Simulation summary

Crystal, Space group, Theory, Theoretical band gap (including any spin-orbit correction) minus the self-trapped electron level depth [eV]
AsBiMg₂O₆, "Pnma, orthorhombic", "derived from HSE06, and from the study of self-trapping (r²SCAN, with the carrier's self-interaction removed), with any spin-orbit correction", 3.00
NaO₆PaSrZr, "P2₁, monoclinic", "derived from HSE06, and from the study of self-trapping (r²SCAN, with the carrier's self-interaction removed), with any spin-orbit correction", 3.24
F₆KNaRbTl, "P2₁, monoclinic", "derived from HSE06, and from the study of self-trapping (r²SCAN, with the carrier's self-interaction removed), with any spin-orbit correction", 1.94
Cs₄O₂₅W₆Zn₅, "R3, rhombohedral", "derived from HSE06, and from the study of self-trapping (r²SCAN, with the carrier's self-interaction removed), with any spin-orbit correction", 3.16
Cs₄F₉NaO₃SnW, "R3m, rhombohedral", "derived from HSE06, and from the study of self-trapping (r²SCAN, with the carrier's self-interaction removed), with any spin-orbit correction", 1.43
NaO₆TaW, "Cc, monoclinic", "derived from HSE06, and from the study of self-trapping (r²SCAN, with the carrier's self-interaction removed), with any spin-orbit correction", 1.46
BiMg₂O₆V, "Pnma, orthorhombic", "derived from HSE06, and from the study of self-trapping (r²SCAN, with the carrier's self-interaction removed), with any spin-orbit correction", 2.49
CsHfVO5, Pna21, "derived from HSE06, and from the study of self-trapping (r²SCAN, with the carrier's self-interaction removed), with any spin-orbit correction", 2.55
Hf₂O₆Ti, "P2₁/c, monoclinic", "derived from HSE06, and from the study of self-trapping (r²SCAN, with the carrier's self-interaction removed), with any spin-orbit correction", 3.15
Na3VO4, Pmn21, "derived from HSE06, and from the study of self-trapping (r²SCAN, with the carrier's self-interaction removed), with any spin-orbit correction", 3.77
O₆PaRb₂Ta, "P6₃/mmc, hexagonal", "derived from HSE06, and from the study of self-trapping (r²SCAN, with the carrier's self-interaction removed), with any spin-orbit correction", 2.48
HfGeO4, P1, "derived from HSE06, and from the study of self-trapping (r²SCAN, with the carrier's self-interaction removed), with any spin-orbit correction", 2.50